First-principles data

Ta<sub>3</sub>Co<sub>2</sub>Mo<sub>4</sub> [P-3m1] by r2SCAN -> density 12.43 g/cm3, mean distance to the closest neighbouring atom 2.668 Å, lattice parameter a 4.465 Å, c 8.080 Å, average distance from the Co site to its 14 nearest neighbors 2.899 Å
Cu<sub>3</sub>Ni<sub>2</sub> [P-3m1] by r2SCAN -> density 8.248 g/cm3, mean distance to the closest neighbouring atom 2.346 Å, lattice parameter a 3.884 Å, c 4.747 Å, average distance from the Cu site to its first coordination shell 2.533 Å
Ru6PtNi2 [P-3m1] by PBEsol -> density 12.99 g/cm3, mean distance to the closest neighbouring atom 2.590 Å, lattice parameter a 2.655 Å, c 19.24 Å, average distance from the Ru site to its 12 nearest neighbors 2.637 Å
delta-Pd<sub>2</sub>Al<sub>3</sub> by r2SCAN -> density 6.136 g/cm3, mean distance to the closest neighbouring atom 2.531 Å, lattice parameter a 4.219 Å, c 5.158 Å, average distance from the Pd site to its 11 nearest neighbors 2.686 Å [measured: density = 6.132 g/cm³ (X-ray), a = 4.216, c = 5.166 Å (hexagonal, X-ray diffraction)]
Cs<sub>2</sub>SnF<sub>6</sub> [Fm-3m] by r2SCAN -> density 4.298 g/cm3, mean distance to the closest neighbouring atom 2.259 Å, lattice parameter a 9.167 Å, average distance from the Sn site to its 6 nearest neighbors 1.974 Å
Zr<sub>2</sub>N<sub>2</sub>O [I4/mmm] by PBEsol -> density 4.283 g/cm3, mean distance to the closest neighbouring atom 2.035 Å, lattice parameter a 3.991 Å, c 11.02 Å, average distance from the Zr site to its 4 nearest neighbors 2.101 Å
RuCoO<sub>3</sub> [R-3] by PBEsol -> density 7.393 g/cm3, mean distance to the closest neighbouring atom 1.901 Å, lattice parameter a 4.821 Å, c 13.93 Å, average distance from the Co site to its 6 nearest neighbors 1.913 Å
NbCo2Ge [Fm-3m] by r2SCAN -> density 8.996 g/cm3, mean distance to the closest neighbouring atom 2.571 Å, lattice parameter a 5.937 Å, average distance from the Ge site to its 8 nearest neighbors 2.571 Å